Relaxed structures from a DFT study of an In dangling bond (backed by two P and one O) near the interface of HfO2 on In-terminated InP(001)

They can include metastable forms and reference structures, such as a clean host or a free molecule. Learned potentials proposed many of the starting structures, and made any amorphous part.

A reaction's end (H2Hf40In48O91P40), relaxed in r2SCAN:
221
Lattice="11.8136 0 0 0 11.8136 0 -0.8021 0.7051 27.9106" pbc="T T T"
In 5.204 9.083 0.098
O 1.33 1.629 0.228
In 9.142 5.592 0.162
In 11.72 8.838 0.26
In 8.701 11.772 0.392
In 11.549 3.152 0.797
In 2.759 0.116 1.097
P 7.17 4.522 1.504
P 3.953 7.489 1.64
P 10.099 7.467 1.637
P 1.365 4.842 1.678
P 4.333 1.914 1.812
P 9.987 1.655 2.021
P 6.685 10.056 2.007
P 1.059 10.382 1.987
H 5.798 9.318 2.865
In 5.657 6.063 2.995
In 2.678 3.321 3.235
In 11.604 6.077 3.235
In 8.621 8.896 3.2
In 5.667 0.262 3.286
In 8.505 3.2 3.308
In 2.665 8.933 3.337
In 11.483 0.208 3.419
P 1.272 1.707 4.709
P 4.229 4.705 4.689
P 10.044 4.661 4.729
P 7.079 7.459 4.659
P 10.001 10.434 4.73
P 4.135 10.54 4.718
P 7.106 1.684 4.803
P 1.166 7.536 4.814
In 5.633 9.006 6.142
In 2.664 0.19 6.22
In 11.523 3.13 6.167
In 5.591 3.175 6.211
In 2.711 6.087 6.22
In 8.542 6.069 6.228
In 11.5 9.035 6.248
In 8.574 11.949 6.215
P 1.179 4.62 7.646
P 10.072 1.617 7.667
P 4.124 1.695 7.679
P 7.071 4.603 7.726
P 4.151 7.587 7.695
P 10.018 7.554 7.692
P 1.165 10.537 7.695
P 7.103 10.461 7.662
In 8.577 3.09 9.133
In 2.63 3.169 9.143
In 11.522 6.092 9.142
In 5.625 11.989 9.066
In 5.591 6.095 9.202
In 2.63 9.042 9.165
In 8.574 9.015 9.193
In 11.512 11.975 9.222
P 7.092 1.595 10.588
P 1.169 1.717 10.64
P 10.046 4.591 10.579
P 4.144 10.559 10.554
P 4.031 4.666 10.672
P 7.101 7.545 10.669
P 1.138 7.578 10.655
P 10.087 10.422 10.706
In 5.544 3.085 11.964
In 5.595 9.09 12.033
In 2.691 12.045 12.02
In -0.243 3.26 12.126
In 8.588 6.01 12.108
In 8.552 11.901 12.076
In 2.527 6.134 12.229
In -0.323 8.915 12.312
P 10.015 1.692 13.425
P 6.998 4.519 13.44
P 1.324 10.544 13.507
P 4.164 1.653 13.592
P 4.111 7.715 13.551
P 7.039 10.495 13.588
P 9.994 7.334 13.736
P 0.959 4.783 13.778
In 2.834 3.441 14.746
In 11.376 11.88 14.696
In 8.331 2.905 14.843
In 5.627 6.131 14.795
In 8.411 8.888 14.993
In 2.97 9.389 15.093
In 5.77 12.12 15.081
O 10.188 10.203 15.165
O 3.99 5.079 15.599
In 11.018 6.017 15.781
O 7.234 1.503 15.927
O 9.505 4.329 15.881
O 7.1 7.176 15.879
O 4.47 10.636 16.023
H 2.125 8.953 16.524
O -0.397 7.955 16.726
O 2.503 3.095 16.799
O -0.186 11.839 16.76
Hf 10.711 9.878 17.048
O 0.952 5.662 17.131
O 8.617 9.059 17.15
Hf 3.125 5.129 17.431
O 5.057 1.178 17.586
O 6.993 3.646 17.68
Hf 8.924 4.109 17.779
O 2.994 7.135 17.844
O 6.814 11.26 17.773
O 9.108 2.068 17.904
O 10.258 5.781 17.917
Hf 7.19 7.42 17.864
O -0.038 2.835 17.962
Hf 4.832 10.881 17.956
Hf 7.101 1.541 18.137
Hf 3.388 2.034 18.237
Hf 0.975 7.567 18.226
O 4.389 3.874 18.348
O 5.464 6.33 18.346
O 5.824 8.827 18.263
O 0.582 9.561 18.343
O 9.745 11.15 18.309
Hf 10.923 1.096 18.379
O 2.923 11.802 18.416
Hf 0.069 4.565 18.8
O 7.841 5.624 18.93
Hf 8.1 10.2 19.016
O 2.039 4.875 19.213
Hf 5.981 4.586 19.433
Hf 4.245 7.682 19.415
O 8.502 8.001 19.394
O 3.978 9.792 19.526
O 9.921 4.167 19.597
O 0.446 11.914 19.616
Hf 1.864 10.456 19.674
O 6.291 2.609 19.827
O -0.214 6.877 19.882
O 2.14 8.201 19.948
O 7.715 12.293 19.885
Hf 9.517 6.35 20.003
O 3.068 2.493 20.151
O 10.389 1.507 20.507
O 4.15 5.647 20.495
O 6.796 9.833 20.617
O 9.492 10.155 20.6
O 4.991 12.13 20.643
O 0.306 4.076 20.788
Hf 2.311 4.314 21.171
O 0.534 9.908 21.349
Hf 10.947 11.489 21.253
Hf 6.757 1.429 21.392
O 4.846 8.022 21.379
Hf 4.971 10.243 21.413
Hf 10.236 3.302 21.467
O 6.49 5.022 21.47
O 2.821 11.102 21.491
O 9.308 5.244 21.722
Hf 0.978 7.804 21.707
Hf 3.367 1.272 21.755
O 8.233 2.763 22.032
Hf 8.207 9.916 22.115
O 1.965 2.687 22.317
Hf 5.008 6.153 22.32
O 1.809 5.996 22.362
O 4.994 2.114 22.513
O 8.217 7.993 22.492
O 6.719 11.434 22.585
O 0.425 12.278 22.615
O 9.675 11.217 22.847
O -0.479 7.74 22.936
O 3.899 4.547 23.046
O 2.293 8.769 22.979
Hf 7.862 4.646 23.145
O -0.619 3.376 23.243
Hf 1.612 10.701 23.266
O 4.619 10.219 23.393
O 2.721 0.762 23.756
O 6.521 6.09 23.844
Hf 0.749 2.068 23.923
O 4.019 6.811 24.121
O 6.537 3.325 24.289
O 9.095 5.973 24.312
O 8.026 9.863 24.26
O -0.059 10.036 24.343
Hf 4.597 3.026 24.391
Hf 2.216 5.674 24.406
Hf 8.044 7.763 24.472
O 8.953 3.474 24.564
Hf 6.251 10.931 24.59
O 2.176 3.592 24.682
O 5.982 8.473 24.737
Hf 3.729 8.825 24.728
O 10.871 0.878 24.771
O 0.175 5.9 24.802
Hf 9.862 10.805 24.826
O 5.229 0.945 24.915
Hf -0.123 8.045 24.902
O 2.459 10.378 25.115
Hf 10.418 4.679 25.194
O 7.953 12.072 25.227
O 1.959 7.604 25.287
O 9.789 8.591 25.383
Hf 7.782 2.193 25.573
Hf 5.494 6.586 25.695
Hf 3.408 12.105 25.77
O 1.433 1.212 25.943
O -0.086 3.217 25.852
O 4.923 4.665 25.913
O 4.846 10.459 26.047
O 3.71 2.396 26.384
O 7.342 6.893 26.384
O 4.191 7.853 26.646
Hf -0.65 1.216 26.668
Hf 1.84 3.262 26.676
O 2.218 5.225 26.685
O 9.376 2.023 26.905
O 10.463 11.115 26.853
O 9.824 5.066 27.141
O 0.187 8.214 27.058
O 6.716 2.386 27.234
In 1.949 7.141 27.517
O 3.162 11.539 27.727
In 5.114 3.543 27.781

A reaction's end (H2Hf40In48O91P40), relaxed in HSE06:
221
Lattice="11.8136 0 0 0 11.8136 0 -0.8021 0.7051 27.9106" pbc="T T T"
O 1.336 1.63 0.223
In 9.132 5.608 0.189
In 11.712 8.831 0.248
H 9.527 10.495 0.189
In 5.282 9.331 0.277
In 8.743 0.184 0.622
In 11.55 3.138 0.772
In 2.727 0.157 1.154
P 7.167 4.498 1.524
P 10.059 7.501 1.648
P 4.032 7.569 1.622
P 1.34 4.844 1.686
P 6.941 10.564 1.798
P 4.32 1.921 1.875
P 1.055 10.37 2.001
P 10.027 1.701 2.15
In 5.646 6.069 2.993
In 8.484 9.004 3.112
In 2.648 3.338 3.25
In 11.56 6.086 3.223
In 2.666 8.92 3.334
In 5.601 0.219 3.353
In 8.439 3.212 3.366
In 11.499 0.141 3.478
P 7.049 7.513 4.614
P 1.251 1.709 4.726
P 4.21 4.719 4.689
P 10.02 4.666 4.734
P 9.945 10.415 4.733
P 7.058 1.671 4.834
P 1.147 7.529 4.796
P 4.092 10.512 4.756
In 2.637 0.194 6.237
In 11.498 3.135 6.175
In 5.567 3.189 6.22
In 2.686 6.094 6.217
In 8.519 6.111 6.191
In 5.61 9.003 6.156
In 11.476 9.026 6.227
In 8.557 11.954 6.225
P 1.161 4.621 7.644
P 10.052 1.622 7.672
P 4.104 1.699 7.681
P 7.059 4.632 7.702
P 4.128 7.583 7.698
P 10.002 7.554 7.682
P 1.135 10.528 7.687
P 7.084 10.459 7.665
In 8.555 3.109 9.116
In 2.608 3.169 9.141
In 11.499 6.087 9.135
In 5.604 11.988 9.062
In 5.575 6.095 9.195
In 2.607 9.042 9.158
In 8.56 9.011 9.183
In 11.492 11.97 9.214
P 4.123 10.557 10.546
P 7.077 1.601 10.567
P 1.149 1.71 10.63
P 10.031 4.588 10.577
P 1.118 7.572 10.644
P 4.017 4.664 10.657
P 7.092 7.538 10.657
P 10.073 10.415 10.695
In 5.53 3.086 11.945
In 5.584 9.083 12.01
In 8.538 11.901 12.047
In 2.669 12.042 12.01
In -0.261 3.247 12.119
In 8.574 6.006 12.103
In 2.51 6.127 12.209
In -0.337 8.906 12.3
P 9.994 1.676 13.413
P 6.982 4.513 13.424
P 4.099 7.709 13.52
P 1.303 10.541 13.497
P 4.153 1.651 13.564
P 7.039 10.48 13.561
P 9.981 7.326 13.734
P 0.956 4.768 13.76
In 2.834 3.435 14.736
In 11.344 11.858 14.69
In 8.307 2.89 14.826
In 5.61 6.129 14.772
In 8.399 8.881 14.993
In 5.766 12.109 15.032
In 2.975 9.396 15.059
O 10.175 10.18 15.165
O 3.985 5.074 15.588
In 11.003 6.007 15.78
O 7.193 1.503 15.911
O 9.473 4.304 15.867
O 7.061 7.17 15.875
O 4.47 10.649 15.996
H 2.164 8.927 16.497
O -0.405 7.937 16.727
O -0.221 11.828 16.747
O 2.513 3.076 16.785
Hf 10.705 9.861 17.047
O 0.945 5.647 17.124
O 8.602 9.045 17.142
Hf 3.108 5.108 17.417
O 5.049 1.157 17.618
O 6.988 3.621 17.706
Hf 8.919 4.082 17.77
O 6.803 11.244 17.788
O 9.09 2.042 17.9
O 10.256 5.744 17.891
O 2.987 7.107 17.852
Hf 7.178 7.415 17.859
Hf 4.824 10.863 17.939
O -0.065 2.815 17.954
Hf 7.083 1.524 18.147
Hf 3.385 2.024 18.244
Hf 0.969 7.552 18.222
O 4.384 3.869 18.344
O 5.804 8.818 18.255
O 0.598 9.548 18.32
O 9.742 11.118 18.317
Hf 10.902 1.077 18.38
O 5.473 6.33 18.393
O 2.923 11.791 18.418
Hf 0.062 4.546 18.79
O 7.845 5.609 18.908
Hf 8.089 10.19 19.036
O 2.034 4.832 19.195
Hf 5.979 4.566 19.439
Hf 4.237 7.675 19.42
O 8.493 7.984 19.389
O 3.975 9.786 19.532
O 9.917 4.159 19.591
O 0.428 11.889 19.61
Hf 1.858 10.446 19.673
O 6.283 2.589 19.846
O -0.224 6.847 19.855
O 2.129 8.191 19.942
O 7.703 12.279 19.892
Hf 9.508 6.325 19.988
O 3.075 2.471 20.16
O 10.387 1.492 20.511
O 4.132 5.611 20.52
O 6.787 9.823 20.639
O 9.474 10.149 20.617
O 4.997 12.116 20.702
O 0.303 4.059 20.774
Hf 2.306 4.298 21.156
O 0.539 9.898 21.344
Hf 10.945 11.474 21.258
Hf 6.752 1.41 21.41
O 4.838 8 21.373
Hf 4.959 10.219 21.435
Hf 10.233 3.295 21.464
O 6.489 5.01 21.477
O 2.824 11.096 21.494
O 9.298 5.23 21.715
Hf 0.999 7.8 21.723
Hf 3.38 1.264 21.777
O 8.233 2.755 22.047
Hf 8.198 9.909 22.142
O 1.976 2.686 22.321
Hf 5.006 6.132 22.331
O 1.825 5.977 22.358
O 5.004 2.112 22.543
O 8.194 7.994 22.529
O 6.725 11.421 22.623
O 0.426 12.266 22.615
O 9.678 11.197 22.854
O -0.449 7.723 22.951
O 2.302 8.764 22.974
O 3.925 4.536 23.101
O -0.618 3.372 23.23
Hf 7.864 4.623 23.158
Hf 1.618 10.688 23.265
O 4.636 10.18 23.425
O 2.717 0.747 23.756
Hf 0.75 2.069 23.907
O 6.515 6.062 23.857
O 4.027 6.802 24.129
O 6.569 3.275 24.35
O 9.082 5.955 24.32
O 8.029 9.857 24.289
O -0.057 10.023 24.318
Hf 4.624 3.012 24.423
Hf 2.214 5.674 24.403
Hf 8.04 7.756 24.503
O 8.971 3.459 24.588
Hf 6.242 10.905 24.626
O 2.169 3.595 24.685
O 10.835 0.906 24.759
O 0.17 5.901 24.82
O 5.989 8.463 24.796
Hf 3.737 8.804 24.789
Hf 9.881 10.802 24.827
O 5.201 0.908 24.94
Hf -0.114 8.044 24.918
O 2.462 10.37 25.117
Hf 10.414 4.688 25.215
O 1.956 7.606 25.266
O 7.948 12.052 25.275
O 9.796 8.581 25.396
Hf 7.84 2.163 25.621
Hf 5.492 6.544 25.712
Hf 3.386 12.092 25.779
O 1.425 1.232 25.913
O -0.085 3.232 25.86
O 4.982 4.612 25.987
O 4.83 10.44 26.12
O 3.709 2.393 26.402
O 7.341 6.869 26.404
Hf -0.617 1.209 26.646
O 4.157 7.752 26.639
Hf 1.844 3.28 26.664
O 2.224 5.239 26.682
O 10.668 11.079 26.776
O 9.413 2.037 26.97
O 0.227 8.21 27.081
O 9.8 5.06 27.167
O 6.744 2.261 27.313
In 2.032 7.182 27.49
In 5.131 3.471 27.825
O 3.121 11.61 27.756

A reaction's end (H2Hf40In48O91P40), relaxed in HSE06:
221
Lattice="11.8136 0 0 0 11.8136 0 -0.8021 0.7051 27.9106" pbc="T T T"
In 9.158 10.834 0.01
O 1.365 1.63 0.23
In 9.142 5.585 0.184
In 11.76 8.758 0.27
In 5.293 9.363 0.322
In 11.611 3.182 0.735
In 2.749 0.166 1.178
H 9.161 1.236 1.227
P 7.137 4.56 1.54
P 4.024 7.581 1.625
P 1.366 4.862 1.713
P 10.066 7.465 1.664
P 7.015 10.621 1.709
P 4.32 1.946 1.884
P 1.068 10.358 1.984
P 10.052 1.81 2.153
In 5.621 6.096 3.015
In 8.43 8.997 3.081
In 11.551 6.062 3.245
In 5.629 0.204 3.298
In 2.638 3.325 3.266
In 8.386 3.264 3.378
In 2.665 8.919 3.351
In 11.446 11.894 3.424
P 7.031 7.522 4.631
P 1.183 1.685 4.684
P 4.191 4.72 4.701
P 9.903 10.396 4.719
P 4.095 10.529 4.742
P 7.042 1.67 4.821
P 10.001 4.664 4.759
P 1.135 7.529 4.803
In 2.602 0.192 6.206
In 11.476 3.118 6.181
In 5.551 3.183 6.217
In 2.67 6.095 6.226
In 8.498 6.116 6.205
In 5.59 9.016 6.16
In 11.454 9.028 6.221
In 8.54 11.958 6.216
P 1.141 4.613 7.641
P 10.032 1.612 7.679
P 4.071 1.693 7.663
P 7.039 4.627 7.705
P 4.114 7.586 7.702
P 9.986 7.559 7.686
P 1.116 10.528 7.679
P 7.07 10.467 7.666
In 8.537 3.106 9.117
In 2.591 3.165 9.138
In 11.482 6.084 9.132
In 5.577 11.991 9.052
In 5.558 6.094 9.195
In 2.587 9.043 9.154
In 8.542 9.015 9.185
In 11.478 11.964 9.215
P 4.105 10.556 10.543
P 7.054 1.599 10.563
P 1.133 1.707 10.63
P 10.015 4.585 10.576
P 1.102 7.569 10.642
P 3.999 4.661 10.657
P 7.076 7.537 10.657
P 10.059 10.412 10.698
In 5.515 3.087 11.944
In 5.567 9.082 12.008
In 8.52 11.901 12.042
In 2.652 12.038 12.009
In -0.278 3.244 12.118
In 8.559 6.004 12.101
In 2.495 6.126 12.208
In -0.352 8.9 12.3
P 9.976 1.674 13.411
P 6.97 4.511 13.425
P 4.085 7.707 13.522
P 1.289 10.536 13.499
P 4.14 1.647 13.562
P 7.027 10.476 13.556
P 9.967 7.322 13.734
P 0.941 4.763 13.759
In 2.821 3.43 14.73
In 11.325 11.853 14.686
In 8.293 2.888 14.83
In 5.601 6.13 14.773
In 8.384 8.877 14.993
In 5.764 12.112 15.022
In 2.967 9.398 15.06
O 10.154 10.179 15.167
O 3.977 5.067 15.579
In 10.995 6.001 15.776
O 7.184 1.5 15.917
O 9.462 4.299 15.868
O 7.051 7.176 15.876
O 4.476 10.646 15.991
H 2.177 8.952 16.518
O -0.407 7.936 16.716
O -0.241 11.826 16.744
O 2.506 3.07 16.781
Hf 10.686 9.855 17.047
O 0.94 5.642 17.122
O 8.598 9.038 17.148
Hf 3.103 5.098 17.409
O 5.048 1.152 17.629
O 6.987 3.619 17.714
Hf 8.918 4.081 17.774
O 2.984 7.099 17.837
O 6.802 11.241 17.808
O 9.085 2.038 17.904
O 10.252 5.742 17.887
Hf 7.185 7.413 17.863
Hf 4.823 10.861 17.931
O -0.075 2.818 17.955
Hf 7.079 1.522 18.165
Hf 3.382 2.023 18.241
Hf 0.964 7.548 18.21
O 4.383 3.862 18.336
O 5.814 8.815 18.275
O 0.581 9.544 18.318
O 9.736 11.111 18.331
Hf 10.894 1.078 18.375
O 5.475 6.323 18.379
O 2.923 11.787 18.411
Hf 0.059 4.55 18.793
O 7.846 5.612 18.913
Hf 8.083 10.191 19.064
O 2.034 4.824 19.192
Hf 5.977 4.559 19.442
Hf 4.238 7.661 19.399
O 8.488 7.99 19.406
O 3.965 9.777 19.518
O 9.916 4.162 19.595
O 0.43 11.893 19.6
Hf 1.849 10.444 19.656
O -0.223 6.839 19.845
O 6.28 2.587 19.855
O 2.127 8.184 19.926
O 7.706 12.285 19.909
Hf 9.507 6.324 19.998
O 3.08 2.464 20.159
O 10.395 1.5 20.512
O 4.144 5.594 20.51
O 9.468 10.164 20.638
O 6.78 9.858 20.687
O 5.018 12.101 20.747
O 0.305 4.065 20.782
Hf 2.31 4.296 21.153
Hf 10.955 11.48 21.249
O 4.843 7.985 21.347
O 0.543 9.897 21.333
Hf 6.761 1.416 21.439
Hf 4.919 10.185 21.419
Hf 10.236 3.301 21.468
O 6.499 4.998 21.481
O 2.825 11.097 21.475
O 9.303 5.234 21.722
Hf 1.018 7.797 21.713
Hf 3.397 1.266 21.781
O 8.252 2.763 22.058
Hf 8.203 9.955 22.176
O 1.976 2.686 22.318
Hf 5.021 6.126 22.321
O 1.849 5.98 22.353
O 5.006 2.136 22.542
O 8.21 8.035 22.546
O 0.434 12.263 22.614
O 6.808 11.505 22.715
O -0.431 7.707 22.94
O 2.325 8.769 22.949
O 9.713 11.217 22.867
O 3.924 4.551 23.113
Hf 7.87 4.609 23.184
Hf 1.644 10.689 23.242
O -0.628 3.374 23.255
O 4.66 10.169 23.41
O 2.725 0.739 23.741
O 6.538 6.081 23.847
Hf 0.763 2.065 23.905
O 4.065 6.838 24.102
O 6.581 3.273 24.348
O 9.107 5.954 24.313
O 8.089 9.896 24.325
O -0.018 9.982 24.303
Hf 4.651 3.013 24.44
Hf 2.275 5.663 24.393
Hf 8.079 7.769 24.508
O 8.96 3.451 24.646
O 2.163 3.594 24.681
Hf 6.253 10.887 24.66
O 10.854 0.879 24.772
O 0.212 5.876 24.802
O 6.037 8.508 24.817
Hf 3.747 8.818 24.797
Hf 9.994 10.752 24.808
O 5.194 0.901 24.941
Hf -0.078 7.98 24.909
O 2.465 10.376 25.102
Hf 10.436 4.666 25.183
O 1.987 7.598 25.246
O 9.845 8.558 25.396
O 7.838 11.979 25.619
Hf 7.821 2.185 25.749
Hf 5.516 6.563 25.693
Hf 3.394 12.095 25.782
O 1.445 1.236 25.894
O -0.087 3.216 25.883
O 4.909 4.665 25.933
O 4.809 10.432 26.127
O 3.716 2.4 26.402
O 7.366 6.859 26.396
O 4.17 7.746 26.629
Hf -0.572 1.201 26.66
Hf 1.863 3.281 26.662
O 2.225 5.235 26.697
O 10.721 11.046 26.788
O 9.44 1.916 27.039
O 9.819 5.048 27.148
O 0.262 8.17 27.071
O 6.731 2.559 27.264
In 2.079 7.175 27.492
In 5.088 3.567 27.832
O 3.114 11.618 27.758
